Computed values

Calculations on ZrNi4Au in F-43m with PBEsol+DMFT yield a maximum dynamically screened moment of a d shell in the paramagnetic state of 0.112 μ_B, a maximum equal-time d-shell moment of 1.014 μ_B and a QP mass enhancement of 1.572. With PBEsol+DMFT, we obtain for ZrMoN in P4/nmm a maximum dynamically screened moment of a d shell in the paramagnetic state of 0.095 μ_B, a maximum equal-time d-shell moment of 1.738 μ_B and a QP mass enhancement of 1.074. With PBEsol+DMFT, we obtain for CrTiC<sub>2</sub> in R3m, rhombohedral a maximum dynamically screened moment of a d shell in the paramagnetic state of 0.067 μ_B, a maximum equal-time d-shell moment of 1.829 μ_B and a QP mass enhancement of 1.113. Calculations on Zn<sub>4</sub>Pt<sub>2</sub>Rh in I4/mmm, tetragonal with PBEsol+DMFT yield a maximum dynamically screened moment of a d shell in the paramagnetic state of 0.025 μ_B, a maximum equal-time d-shell moment of 1.013 μ_B and a QP mass enhancement of 1.015. Calculations on NiSe<sub>2</sub> in P-3m1, trigonal (+1.2% biaxial strain in the (0001) plane) with PBEsol+DMFT yield a maximum dynamically screened moment of a d shell in the paramagnetic state of 0.083 μ_B, a maximum equal-time d-shell moment of 1.083 μ_B and a QP mass enhancement of 1.159. With PBEsol+DMFT, we obtain for V<sub>2</sub>BaP<sub>2</sub> in I4/mmm, tetragonal a maximum dynamically screened moment of a d shell in the paramagnetic state of 0.452 μ_B, a maximum equal-time d-shell moment of 1.911 μ_B and a QP mass enhancement of 1.517. Calculations on A15 V<sub>3</sub>Si in Pm-3n, cubic with PBEsol+DMFT yield a maximum dynamically screened moment of a d shell in the paramagnetic state of 0.275 μ_B, a maximum equal-time d-shell moment of 1.865 μ_B and a QP mass enhancement of 1.291. With PBEsol+DMFT, we obtain for MnCdTe<sub>2</sub> in Pmm2, orthorhombic (remark: not the ground state) a maximum dynamically screened moment of a d shell in the paramagnetic state of 4.820 μ_B and a maximum equal-time d-shell moment of 4.839 μ_B. With PBEsol+DMFT, we obtain for triclinic Hg₂MnZnS₂Se₂ in P1 (+1.5% equibiaxial strain in (001)) a maximum dynamically screened moment of a d shell in the paramagnetic state of 4.800 μ_B and a maximum equal-time d-shell moment of 4.821 μ_B. With PBEsol+DMFT, we obtain for NbHfC<sub>2</sub> in Pmmn, orthorhombic a maximum dynamically screened moment of a d shell in the paramagnetic state of 0.072 μ_B, a maximum equal-time d-shell moment of 1.647 μ_B and a QP mass enhancement of 1.036. With PBEsol+DMFT, we obtain for HfMnAu4 in P4/mmm a maximum dynamically screened moment of a d shell in the paramagnetic state of 3.905 μ_B and a maximum equal-time d-shell moment of 3.990 μ_B. Calculations on NbP<sub>2</sub> in C2/m, monoclinic (+3.6% uniaxial strain along [010]) with PBEsol+DMFT yield a maximum dynamically screened moment of a d shell in the paramagnetic state of 0.047 μ_B, a maximum equal-time d-shell moment of 1.697 μ_B and a QP mass enhancement of 1.033. Calculations on NbW2Ir3 in P4/mmm with PBEsol+DMFT yield a maximum dynamically screened moment of a d shell in the paramagnetic state of 0.094 μ_B, a maximum equal-time d-shell moment of 1.712 μ_B and a QP mass enhancement of 1.024. Calculations on FeB in P-6m2, hexagonal with PBEsol+DMFT yield a maximum dynamically screened moment of a d shell in the paramagnetic state of 0.189 μ_B, a maximum equal-time d-shell moment of 1.639 μ_B and a QP mass enhancement of 1.384. With PBEsol+DMFT, we obtain for Ru<sub>4</sub>GeSi in P4/mmm, tetragonal a maximum dynamically screened moment of a d shell in the paramagnetic state of 0.232 μ_B, a maximum equal-time d-shell moment of 1.533 μ_B and a QP mass enhancement of 1.308. With PBEsol+DMFT, we obtain for GeTiO<sub>4</sub> in Cc, monoclinic a maximum dynamically screened moment of a d shell in the paramagnetic state of 0.046 μ_B and a maximum equal-time d-shell moment of 1.203 μ_B. With PBEsol+DMFT, we obtain for Zr5Co in P4/mmm (+4.5% shear strain between [100] and [001]) a maximum dynamically screened moment of a d shell in the paramagnetic state of 0.424 μ_B, a maximum equal-time d-shell moment of 1.488 μ_B and a QP mass enhancement of 1.177. Calculations on V<sub>5</sub>Zr in P2/m, monoclinic with PBEsol+DMFT yield a maximum dynamically screened moment of a d shell in the paramagnetic state of 0.844 μ_B, a maximum equal-time d-shell moment of 2.074 μ_B and a QP mass enhancement of 1.480. With PBEsol+DMFT, we obtain for HfZr2TiO8 in I-42m a maximum dynamically screened moment of a d shell in the paramagnetic state of 0.000 μ_B and a maximum equal-time d-shell moment of 1.185 μ_B. Calculations on CdI2-type VI<sub>2</sub> (+1.5% uniaxial strain along [1-100]) with PBEsol+DMFT yield a maximum dynamically screened moment of a d shell in the paramagnetic state of 3.024 μ_B and a maximum equal-time d-shell moment of 3.114 μ_B. Calculations on MAX-phase AlTi<sub>2</sub>N with PBEsol+DMFT yield a maximum dynamically screened moment of a d shell in the paramagnetic state of 0.078 μ_B, a maximum equal-time d-shell moment of 1.553 μ_B and a QP mass enhancement of 1.166. With PBEsol+DMFT, we obtain for Ca2FeCo3Si2P2 in C2 a maximum dynamically screened moment of a d shell in the paramagnetic state of 0.191 μ_B, a maximum equal-time d-shell moment of 1.669 μ_B and a QP mass enhancement of 1.284. Calculations on WRuO<sub>4</sub> in I4<sub>1</sub>md, tetragonal with PBEsol+DMFT yield a maximum dynamically screened moment of a d shell in the paramagnetic state of 0.000 μ_B and a maximum equal-time d-shell moment of 1.248 μ_B. With PBEsol+DMFT, we obtain for Pt<sub>2</sub>Co in Immm, orthorhombic (on the lattice of RhPt2) a maximum dynamically screened moment of a d shell in the paramagnetic state of 1.603 μ_B, a maximum equal-time d-shell moment of 1.931 μ_B and a QP mass enhancement of 2.912. With PBEsol+DMFT, we obtain for PdV<sub>8</sub> in I4/mmm, tetragonal (at 3 GPa) a maximum dynamically screened moment of a d shell in the paramagnetic state of 0.215 μ_B, a maximum equal-time d-shell moment of 1.915 μ_B and a QP mass enhancement of 1.290. With PBEsol+DMFT, we obtain for α-Ti in P63/mmc a maximum dynamically screened moment of a d shell in the paramagnetic state of 0.136 μ_B, a maximum equal-time d-shell moment of 1.679 μ_B and a QP mass enhancement of 1.213. With PBEsol+DMFT, we obtain for SnCoFe<sub>4</sub> in P4/mmm, tetragonal a maximum dynamically screened moment of a d shell in the paramagnetic state of 2.358 μ_B and a maximum equal-time d-shell moment of 2.650 μ_B. Calculations on Mo2N in R-3m with PBEsol+DMFT yield a maximum dynamically screened moment of a d shell in the paramagnetic state of 0.070 μ_B, a maximum equal-time d-shell moment of 1.742 μ_B and a QP mass enhancement of 1.133. Calculations on CdCo<sub>3</sub>N in Pm-3m, cubic with PBEsol+DMFT yield a maximum dynamically screened moment of a d shell in the paramagnetic state of 0.782 μ_B, a maximum equal-time d-shell moment of 1.544 μ_B and a QP mass enhancement of 2.844. With PBEsol+DMFT, we obtain for GaCo<sub>2</sub>Sc<sub>3</sub> in P4/mmm, tetragonal (-3.6% uniaxial strain along [001], other dimensions held) a maximum dynamically screened moment of a d shell in the paramagnetic state of 0.330 μ_B, a maximum equal-time d-shell moment of 1.456 μ_B and a QP mass enhancement of 1.516. With PBEsol+DMFT, we obtain for BaMnGe in P4/nmm (at 3 GPa) a maximum dynamically screened moment of a d shell in the paramagnetic state of 2.721 μ_B and a maximum equal-time d-shell moment of 3.092 μ_B. Calculations on L10 FeNi in P4/mmm, tetragonal (+2.4% shear strain between [001] and [100]) with PBEsol+DMFT yield a maximum dynamically screened moment of a d shell in the paramagnetic state of 2.240 μ_B and a maximum equal-time d-shell moment of 2.587 μ_B.